Calculated properties

HISS run on Cu3AsS4 (space group P-43m), Be substituting for As, 1 in 4 finished: density of states within about 0.4 eV of the Fermi level = 0.364 states/eV per atom
GGA-PBEsol run on LaMgRhSi2 (space group I-4m2) finished: density of states within about 0.4 eV of the Fermi level = 0.489 states/eV per atom
GGA-PBEsol run on Ag9Cu2Ti16 (space group Fmm2), pair in the middle configuration finished: density of states within about 0.4 eV of the Fermi level = 0.853 states/eV per atom, interaction energy of the pair (negative for attraction) = -0.111 eV
GGA-PBEsol run on Au3CaY2 (space group P4/mmm) finished: density of states within about 0.4 eV of the Fermi level = 0.605 states/eV per atom
WC run on Sc2FeRuCo4C2 (space group I4/mmm) finished: density of states within about 0.4 eV of the Fermi level = 0.657 states/eV per atom, spin polarisation near the Fermi level = -22.66 %, largest spin moment on one atom = 0.644 μB
rev-vdW-DF2 run on NiSiZr (space group Imm2), Nb on the Zr site (site 1 of 2), substituted fraction x = 1/8 finished: density of states within about 0.4 eV of the Fermi level = 0.576 states/eV per atom
N12 run on AgPdS4 (space group P2/c) finished: density of states within about 0.4 eV of the Fermi level = 0.541 states/eV per atom
GGA-PBEsol run on AlPd2Zr3 (space group P4/mmm), Y on the Zr site (next to 4 Al, 4 Pd and 4 Zr), substituted fraction x = 1/12 finished: density of states within about 0.4 eV of the Fermi level = 0.889 states/eV per atom
GGA-PBEsol run on C15 Cr2Nb (space group Fd-3m), Hf on the Cr site, 25% Hf doping finished: density of states within about 0.4 eV of the Fermi level = 0.805 states/eV per atom
WC run on AuCaGa2Zn (space group Imm2) finished: density of states within about 0.4 eV of the Fermi level = 0.373 states/eV per atom
GGA-PBEsol run on cobalt sulfarsenide (CoAsS) (space group Pmn21) finished: density of states within about 0.4 eV of the Fermi level = 0.156 states/eV per atom
GGA-PBEsol run on Fe4PdPt (space group F-43m), Au on the Fe site, 6.25% Au doping finished: density of states within about 0.4 eV of the Fermi level = 0.843 states/eV per atom, spin polarisation near the Fermi level = -13.91 %, net spin moment of the cell = 38.45 μB, largest spin moment on one atom = 2.452 μB